First-principles data

Within HSE06, a neutral H monovacancy (VH) in nickel hydride Ni2H (space group P-3m1, no. 164) (supercell size: 27 atoms, chemical potential limit: Ni-rich) (remark: doubtful: it includes the strain energy of another functional's geometry) is found to have a ΔE_f of -2.1 eV.
Within PBEsol, a neutral Zr monovacancy (VZr) (next to 12 Zr) in MgZr3 intermetallic (space group P4/mmm, no. 123) (supercell size: 36 atoms, chemical potential limit: Mg-rich) is found to have a ΔE_f of 2.5 eV.
Within r2SCAN+rVV10, a neutral Al antisite on the Co site (AlCo) (site 3 of 3) in TaMoCo5Al intermetallic (space group Amm2, no. 38) (32-site supercell, all Δμ = 0 relative to the elemental phases) is found to have a ΔE_f of -0.1 eV.
Within N12, a neutral Ga antisite on the Te site (GaTe) in copper gallium telluride CuGa2Te4 (space group I-42m, no. 121) (35-site supercell, all Δμ = 0 relative to the elemental phases) (remark: doubtful: it includes the strain energy of another functional's geometry) is found to have a ΔE_f of 0.9 eV.
A neutral Rh monovacancy (VRh) (site 1 of 2) in La5Rh2Au intermetallic (space group Fmmm, no. 69) (32-site supercell, all Δμ = 0 relative to the elemental phases) was studied in r²SCAN, where its ΔE_f equals 2.3 eV.
A neutral vanadium monovacancy (v(V)) in VMo intermetallic (space group Fd-3m, no. 227) (supercell size: 32 atoms, chemical potential limit: V-rich) was studied in LDA (remark: doubtful: it includes the strain energy of another functional's geometry), where its ΔE_f equals 3.9 eV.
A neutral Sn antisite on the As site (SnAs) in barium gallium tin arsenide Ba2GaSnAs (space group P-1, no. 2) (30-site supercell, all Δμ = 0 relative to the elemental phases) was studied in HSE06 (remark: doubtful: it includes the strain energy of another functional's geometry), where its ΔE_f equals 2.3 eV.
A neutral Si monovacancy (VSi) in Y8Si3Te3Se (space group R-3m, no. 166) (30-site supercell, all Δμ = 0 relative to the elemental phases) was studied in PBEsol, where its ΔE_f equals 2.3 eV.
Within PBEsol, a neutral Ba monovacancy (VBa) in Ba2RhIr3Sn4 intermetallic (space group P-4m2, no. 115) (30-site supercell, all Δμ = 0 relative to the elemental phases) is found to have a ΔE_f of 3.6 eV.
Within r2SCAN+rVV10, a neutral Sr self-interstitial (Sr(i)) in strontium tin oxide Sr4SnO6 (space group R-3c, no. 167) (44-site supercell, all Δμ = 0 relative to the elemental phases) (remark: doubtful: it includes the strain energy of another functional's geometry) is found to have a ΔE_f of 3.8 eV.
Within PET-OMat-S (machine-learned potential), a neutral Te monovacancy (VTe) (4-fold site) in palladium telluride Pd3Te4 (space group C2/m, no. 12) (supercell size: 28 atoms, chemical potential limit: Pd-rich) is found to have a ΔE_f of 0.4 eV.
A neutral Sc antisite on the Nb site (ScNb) in Sc2NbZn intermetallic (space group P4/mmm, no. 123) (32-site supercell, all Δμ = 0 relative to the elemental phases) was studied in HSE06 (remark: doubtful: it includes the strain energy of another functional's geometry), where its ΔE_f equals -0.2 eV.
Within r²SCAN, a neutral Al monovacancy (VAl) (site 1 of 5) in GaAl5P3As3 (space group Pmm2, no. 25) (24-site supercell, all Δμ = 0 relative to the elemental phases) (remark: doubtful: it includes the strain energy of another functional's geometry) is found to have a ΔE_f of 4.5 eV.
A neutral Br monovacancy (VBr) in antifluorite potassium hexabromoiridate(IV) (36-site supercell, all Δμ = 0 relative to the elemental phases) was studied in r²SCAN, where its ΔE_f equals 1.2 eV.
Within LDA, a neutral Se monovacancy (VSe) in NaInSeTe (space group Cc, no. 9) (32-site supercell, all Δμ = 0 relative to the elemental phases) (remark: doubtful: it includes the strain energy of another functional's geometry) is found to have a ΔE_f of 1.9 eV.
A neutral Te antisite on the In site (TeIn) in potassium indium telluride KInTe2 (space group I4/mcm, no. 140) (32-site supercell, all Δμ = 0 relative to the elemental phases) was studied in SevenNet-0 (machine-learned potential), where its ΔE_f equals 1.1 eV.
A neutral Li vacancy in NaLiTa2S4 (space group P-3m1) (72-atom cell, from the pure elements) was studied in LDA (remark: doubtful: it includes the strain energy of another functional's geometry), where its ΔE_f equals 1.7 eV.
A neutral N vacancy (site 4 of 5) in InAl5N5P (space group Cm) (36-atom cell, from the pure elements) was studied in r2SCAN+SOC, where its ΔE_f equals 2.8 eV.
A neutral Se interstitial in spinel MgSc2Se4 (space group Fd-3m) (28-atom cell, from the pure elements) was studied in MACE-MPA-0 (machine-learned potential), where its ΔE_f equals 1.0 eV.
Within r²SCAN, a neutral Pt monovacancy (VPt) (next to 2 Ir and 10 Pt) in IrPt7 intermetallic (space group Fm-3m, no. 225) (supercell size: 32 atoms, chemical potential limit: Ir-rich) is found to have a ΔE_f of 0.8 eV.
Within r²SCAN, a neutral Ca monovacancy (VCa) in Ca3CoIn3Sn2 intermetallic (space group P-62m, no. 189) (27-site supercell, all Δμ = 0 relative to the elemental phases) is found to have a ΔE_f of 1.7 eV.
A neutral Ga antisite on the Ge site (GaGe) in strontium gallium germanide Sr4Ga3Ge (space group Pmm2, no. 25) (32-site supercell, all Δμ = 0 relative to the elemental phases) was studied in r²SCAN, where its ΔE_f equals 0.6 eV.
A neutral Mg monovacancy (VMg) in Mg3Ir2PtIn3 intermetallic (space group P-62m, no. 189) (27-site supercell, all Δμ = 0 relative to the elemental phases) was studied in PBEsol, where its ΔE_f equals 1.7 eV.
Within PET-OMAD-S (machine-learned potential), a neutral Mg monovacancy (VMg) (next to 8 Mg) in Mg5Sc3 intermetallic (space group I4/mmm, no. 139) (supercell size: 32 atoms, chemical potential limit: Mg-rich) is found to have a ΔE_f of 1.2 eV.